BiBaAsO$_6$ [P312, trigonal] by PBEsol+D3(BJ) → energy of formation -1.58 eV/atom
C12H8AgN5O3 [No. 5] by r2SCAN (remark: doubtful: it includes the strain energy of another functional's geometry) → energy of formation -0.01 eV/atom
AsTe$_2$ [R$\bar{3}$m, rhombohedral] by LDA → energy of formation 0.06 eV/atom
Al$_3$Zn$_2$ [P$\bar{3}$m1, trigonal] by HSE06 → energy of formation 0.18 eV/atom
AlCu$_2$Nb [Fm$\bar{3}$m, cubic] by SCAN (remark: doubtful: it includes the strain energy of another functional's geometry) → energy of formation -0.14 eV/atom
Mo8Cr [I4/mmm] by HSE06 → energy of formation 0.15 eV/atom
La$_2$Mg$_2$Sb$_2$P [I4/mmm, tetragonal] by r2SCAN+D3(BJ)-ATM → energy of formation -1.06 eV/atom
CoNbGe [Pnma, orthorhombic] by PBEsol → energy of formation -0.55 eV/atom
MoNb$_2$Al [P4/mmm, tetragonal] by RPA@r2SCAN → energy of formation -0.17 eV/atom
Ta$_2$TiHfSi$_8$ [P2, monoclinic] by PBEsol → energy of formation -0.59 eV/atom
La2PtGa10 [I4/mmm] by r2SCAN → energy of formation -0.63 eV/atom
InNi$_6$Mn [P4/mmm, tetragonal] by PBEsol → energy of formation -0.07 eV/atom
Ba2ZnO3 [P-3m1] by AM05 (remark: doubtful: it includes the strain energy of another functional's geometry) → energy of formation -1.87 eV/atom
Pt2Pb3 [P-3m1] by PET-OMat-S (machine-learned potential) → energy of formation -0.11 eV/atom
Ni$_5$Pt$_4$ [I4/mmm, tetragonal] by PBEsol → energy of formation -0.06 eV/atom
TaTiSTe$_3$ [P3m1, trigonal] by MS-PBEl (remark: doubtful: it includes the strain energy of another functional's geometry) → energy of formation -0.64 eV/atom
Tl$_2$SiS$_3$ [C2/m, monoclinic] by PBEsol → energy of formation -0.57 eV/atom
Cd$_3$HgS$_3$Te [R3m, rhombohedral] by SOGGA → energy of formation -0.42 eV/atom
AlFeGe [Pnma, orthorhombic] by TPSS (remark: doubtful: it includes the strain energy of another functional's geometry) → energy of formation -0.20 eV/atom
Li$_2$Au [Pnma, orthorhombic] by r2SCAN → energy of formation -0.47 eV/atom
Sn$_2$Os$_5$Si [I4/mmm, tetragonal] by HSE06 (remark: doubtful: it includes the strain energy of another functional's geometry) → energy of formation 0.40 eV/atom
Ni$_5$Mo [P$\bar{6}$2m, hexagonal] by r2SCAN → energy of formation 0.00 eV/atom
AuNb$_3$Ta$_2$ [Cmmm, orthorhombic] by r2SCAN+rVV10 → energy of formation -0.04 eV/atom
SnAu$_5$Mg [P4/mmm, tetragonal] by r2SCAN → energy of formation -0.22 eV/atom
CdTlZr$_4$C$_2$ [P$\bar{6}$m2, hexagonal] by PBEsol → energy of formation -0.66 eV/atom
ZnPb$_4$SeTe$_4$ [R3m, rhombohedral] by r2SCAN → energy of formation -0.46 eV/atom
MnScNS [P4/mmm, tetragonal] by LDA → energy of formation -1.07 eV/atom
Cd$_4$MgSTe$_4$ [I$\bar{4}$m2, tetragonal] by PBEsol → energy of formation -0.49 eV/atom
InGa$_2$As$_2$Sb [P3m1, trigonal] by GAM → energy of formation -0.14 eV/atom
AuCuSc$_3$ [P2/m, monoclinic] by r2SCAN → energy of formation -0.39 eV/atom
Tl$_3$ScC$_3$ [P6$_3$/mmc, hexagonal] by PET-OMat-S (machine-learned potential) → energy of formation 1.05 eV/atom
Lu$_2$OS$_2$ [P2$_1$/c, monoclinic] by SevenNet-0 (machine-learned potential) → energy of formation -2.65 eV/atom